With HSE06, we obtain for CoPd₃Se₆ (R3̄) a volume of 19.7 Å³/atom.
With r2SCAN+D3(BJ), we obtain for a Ge substitutional on Sb in CaCu₂Sb₂O₄Se₂ (C2/m) (1-in-8 replacement) a density of states within about 0.4 eV of the Fermi level of 0.302 states/eV per atom.
Calculations on Ni₂Co₈Pt (C2/m) with r2SCAN yield a formation energy of -0.04 eV/atom.
With PBEsol, we obtain for Hf₄FeGa (P4/mcc) a density of states within about 0.4 eV of the Fermi level of 1.152 states/eV per atom, a shear modulus (Hill average) of 39.32 GPa, a Young's modulus (Hill average) of 105.8 GPa, an elastic constant C11 of 187.5 GPa, an elastic constant C12 of 119.3 GPa and an elastic constant C13 of 79.03 GPa.
Calculations on the (110) FeCr₂Se₄ surface (C2/m) (film 10.2 angstroms in thickness) with PBEsol+DMFT yield a largest lasting moment of a d shell in the paramagnet of 3.427 μB and a largest instantaneous moment of a d shell of 3.664 μB.
Calculations on an As substitutional on S in CuHfNS (R3̄m) (1-in-8 replacement) with HSE06 yield a substitution energy of 2.08 eV.
Calculations on ordered HfNiSi₀.₅Ge₁.₅ (Pm) with HSE06 yield a calculated band gap of 0.00 eV.
Calculations on Hf₄O (Fdd2) with SOGGA (remark: doubtful: it includes the strain energy of another functional's geometry) yield a formation energy of -1.16 eV/atom.
Calculations on a neutral Y monovacancy in Mg₂Y₂Cu (C2/c) (supercell size: 30 atoms, reference: pure elements) with r2SCAN yield a formation energy of 1.85 eV.
With optB88-vdW, we obtain for YMnPdSi₂ (I4̄m2) (remark: doubtful: it includes the strain energy of another functional's geometry) a formation energy of -0.67 eV/atom.
With PBEsol, we obtain for FeCo₅Ga₄ (P4/mmm) a bulk modulus of 201 GPa.
With PBEsol, we obtain for the (100) Rh₅Ge₂Si surface (Pbam) (film 13.4 angstroms in thickness) a density of states within about 0.2 eV of the Fermi level of 0.657 states/eV per atom.